DFT results

Cu_i^{0} in ScAgP2O7 [C2] (33 atoms per supercell, pure elements as reference) was studied in GGA-PBEsol, where its defect formation enthalpy ΔH_f equals 3.73 eV.
Within MACE-MPA-0 (machine-learned potential), v_Al^{0} (site 2 of 2) in montebrasite (LiHAlPO5) (36 atoms per supercell, pure elements as reference) is found to have a defect formation enthalpy ΔH_f of 12.58 eV.
Within SCAN, P substituting for Se in ZrGaSe [P4/nmm] (1 in 8) (remark: doubtful: it includes the strain energy of another functional's geometry) is found to have an energy of substitution of 0.61 eV.
Within r²SCAN, Te_S in beta-CuCNS [P63mc] (site fraction 1/8) is found to have an energy of substitution of 1.15 eV.
The (11-20) surface of Ag3Cu2Al3 [P3m1] (4.3 Å film) was studied in LDA, where its work function Φ equals 4.42 eV.
Within r²SCAN, Tl2InN3O6 [C2] is found to have an average nearest-neighbor distance around Tl (CN = 10) of 3.054 angstrom and an average nearest-neighbor distance around In (CN = 10) of 3.050 angstrom.
Sn_i^{0} in SrMgAlSn2 [I-4m2] (45-atom supercell) was studied in HSE, where its density of states N(E) averaged over approximately E_F ± 0.4 eV equals 0.290 states/eV per atom.
The (010) surface of InSb3Se6 [P21/m] (4.1 Å film) was studied in GGA-PBEsol, where its IP equals 5.09 eV.
Within r²SCAN, La_Y in YSc2Pd4Zn [R-3m] (site fraction 1/4) is found to have an energy of substitution of 0.43 eV.
Co_Ni in Ti2Ni2Al [P4/mbm] (site fraction 1/12) was studied in r²SCAN, where its unit cell dimension a equals 6.758 angstrom, its unit cell dimension c equals 3.012 angstrom, its average bond length at the dopant site (9 nearest neighbors) equals 2.507 angstrom and its relative change in volume per atom equals -0.196 %.
Ba2ZnO3 [C2/c] was studied in MACE-MPA-0+D3(BJ) (machine-learned potential), where its formation enthalpy equals -2.40 eV atom⁻¹.
Within r2SCAN+D3(BJ)+SOC, Ga_B (next to 1 As and 3 P) in Al3B3P4As2 [Cm] (site fraction 1/6) is found to have an energy of substitution of -1.29 eV.
Within GGA-PBEsol, v_Ga^{0} (next to 3 Pd, 2 Rh and 6 Ti) in Ti2RhPdGa2 [P-6m2] (36-atom supercell) is found to have a density of states N(E) averaged over approximately E_F ± 0.4 eV of 0.620 states/eV per atom.
Sc_Nb (site 3 of 3) in Nb7Au [P4/mmm] (site fraction 1/28) was studied in GGA-PBEsol, where its energy of substitution equals 0.04 eV.
Within GGA-PBEsol, Cl_S (site 1 of 2) in Zn4S2SeTe [Pm] (-2.4% biaxial strain in the (001) plane ({10-10} of the parent hexagonal lattice), 1 in 8 substituted) is found to have a unit cell dimension a of 6.349 angstrom, a b-axis length of 3.866 angstrom, a unit cell dimension c of 7.165 angstrom, an average bond length at the dopant site (4 nearest neighbors) of 2.634 angstrom and a relative change in volume per atom of 2.471 %.
A neutral Nb-on-Mo antisite (site 1 of 2) in NbMo2ReS8 [Pmm2] (24-atom cell, from the pure elements) was studied in PET-OMAD-S (machine-learned potential) (remark: doubtful: it includes the strain energy of another functional's geometry), where its defect formation enthalpy ΔH_f equals -1.66 eV.